Simulation summary

LDA gives Mn3Pt3Ni2 (P4mm) (remark: not the ground state) a total magnetic moment per atom of 1.27 μB per atom.
PET-OMAD-S (machine-learned potential) predicts that ordered Ti0.5Zr0.5N (P-6m2, hexagonal) (remark: without LO-TO splitting) has a highest optical phonon frequency at Γ of 671 1/cm.
PBE predicts that Sb2AlP3 (P3m1) has a cell volume per atom of 29.3 A^3/atom.
r2SCAN predicts that Mn3PtO (P-4m2, tetragonal) has a calculated density of 9.273 g/cm^3, an average nearest-neighbor distance of 2.185 Å, a unit cell dimension a of 3.987 Å, a c lattice constant of 4.233 Å and an O-site bond length averaged over the 6 nearest neighbours of 2.037 Å.
PBE+D3(BJ) predicts that ordered MoS1.5Te0.5 (P3m1, trigonal) has a cell volume per atom of 18.8 A^3/atom.
PBE gives PbSiC2 (P3m1, trigonal) (remark: doubtful: the gap is so narrow that the bands may be inverted) a me* of 0.08 mₑ.
LDA predicts that a two-dimensional crystal of GeSb2Te4 (biaxially strained in plane by +2%) (remark: doubtful: the gap is so narrow that the bands may be crossed or inverted) has a calculated band gap Eg of 0.09 eV.
r2SCAN predicts that La3Fe5TiO14 (P321, trigonal) has a maximum site-projected spin moment of 4.010 Bohr magnetons.
vdW-DF-cx gives Ta2MoSe8 (Cmmm, orthorhombic) a density of states N(E) averaged over approximately EF ± 0.4 eV of 0.580 states/eV per atom.
r2SCAN gives WMo2ReS8 (Pmm2) (remark: doubtful: it includes the strain energy of another functional's geometry) a formation energy per atom of -0.79 eV atom⁻¹.
r2SCAN predicts that Tl2In2Cr2O7 (P-3m1, trigonal) has a maximum site-projected spin moment of 1.470 Bohr magnetons.
MACE-MPA-0 (machine-learned potential) gives V6Cu2CO (P4/mmm, tetragonal) a bulk modulus B of 115 GPa.